First-principles data

According to PBEsol ΔSCF on r2SCAN+rVV10 geometries, a surface P atom (bonded to H and 3 In; 0.4 Å below the adsorbate-free surface's top heavy atom) beside reacted HBr (split into Br (on In) and H (on P)) on InP(110) (clean surface) (coverage 0.68 per nm²) (remark: its lab check passed, but had no case like this; other products may be lower) has a binding energy Eb of the phosphorus 2p3/2 level with respect to the vacuum level of the surface without adsorbates (calibrated to one measured line) of 134.26 eV and a P 2p3/2 binding energy shift relative to the substrate peak of 0.75 eV.